Simulation summary

formula & space group & system & method & remark & result \\
\hline
wurtzite-stannite Cu2ZnGeS4 & Pmn2_1 & V_Zn (q = 0), Zn-rich & r2SCAN & - & E_f 2.03 eV \\
anti-Ruddlesden-Popper Ca4Sb2O & - & V_Sb & r²SCAN+rVV10 with HSE06 band edges & further charges may be stable & spectral width of the emission at T = 300 K (e⁻ capture, initial q = +2) 0.34 eV \\
CuMnCrO4 & Imma & (001) slab, Cu termination above 2 O, from the bulk band edges & HSE06 & - & electron affinity χ 4.28 eV \\
Ga(SO4)F & P-1 & (100) surface, ending in half a plane of O over S, half a plane of O and O, from the bulk band edges & HSE06 & - & ionization energy 11.49 eV \\
Mo0.25Mn0.75O2 & P4_2/mnm & random-alloy phase & r²SCAN+U & - & average sphere-integrated spin moment magnitude per Mn atom 3.00 Bohr magnetons; average sphere-integrated spin moment magnitude per Mo atom 0.58 Bohr magnetons; average sphere-integrated spin moment magnitude per O atom 0.06 Bohr magnetons \\
Ti0.75Zn0.25NiSb & F-43m & random-alloy phase & r2SCAN & - & formation energy -0.52 eV/atom \\
Sc2Se3 & P-3m1 & - & r²SCAN+rVV10 & - & E_exf per unit area 15.8 meV/Å²; E_exfoliation 41 meV atom⁻¹; exfoliation energy from a more stable stacking 17.7 meV/Å²; monolayer ionization potential 6.68 eV \\
BiAsS3 & Pnma & (101) surface, ending in S over AsS and S & r²SCAN+rVV10 & - & position of filled surface states above the valence band edge 0.12 eV; unoccupied surface-state position below the conduction band edge 0.15 eV; isotropic part of the surface stress tensor (positive for tension) 0.3 N/m \\
Ti5Ge1.5Si1.5 & P6_3/mcm & random-alloy phase & r2SCAN & - & mixing energy 0.0 meV atom⁻¹; interaction parameter of mixing Ω_mix 0.000 eV per shared site; mass per unit volume 5.17 g/cm^3; volume in excess of the Vegard's law prediction 0.0 % \\
GeSb4S7 & P2_1/m & As_Ge & r²SCAN+rVV10 with HSE06 band edges & - & ZPL for capture of a valence-band hole (initial charge state -1) 1.23 eV; lattice relaxation energy for hole capture by the -1 charge state 0.31 eV; average phonon energy for hole capture in charge state -1 17 meV; lower limit of the Huang-Rhys parameter for hole capture at q = -1 18.9; classical barrier ΔE_b for non-radiative hole capture in the -1 charge state 0.67 eV; emission peak energy for radiative hole capture in charge state -1 0.92 eV \\
ordered AgGaTe0.5Se1.5 & C2 & Te_Se, site 4c at 0.25 0.23 0.29, in the growth that favours it most & r²SCAN+rVV10 with HSE06 band edges & - & formation energy E_f of the defect with charge +1 for a Fermi level at the top of the valence band 0.31 eV; formation energy E_f of the defect with charge 0 for a Fermi level at the top of the valence band 0.05 eV \\
beta-tridymite SiO2 & P6_3/mmc & - & r2SCAN & - & Si–O nearest-neighbor distance 1.60 angstrom \\
NiHg4 & Im-3m & (110) slab, half a layer of Hg termination above NiHg2 & r2SCAN & - & WF 3.79 eV \\
sinoite (Si2N2O) & - & (O_N + H_i) complex & HSE06 & O_N–H_i(+2) is lower with its parts further apart & binding energy for O_N (q = +1) + H_i (q = +1) ⇌ (O_N-H_i) (q = +2) (positive = bound) -1.05 eV \\
Ba2Ir3PdSb4 & P-4m2 & (100) surface, ending in BaIrPdSb2 over BaIr2Sb2 & r2SCAN & - & WF 3.71 eV \\
clinopyroxene ZnSiO3 & C2/c & interstitial O & r²SCAN with HSE06 band edges & - & donor level (0/+) above E_v 1.20 eV; donor level (0/+) below E_c 4.34 eV; double acceptor level (2−/−) above E_v 3.00 eV; double acceptor level (2−/−) below E_c 2.54 eV \\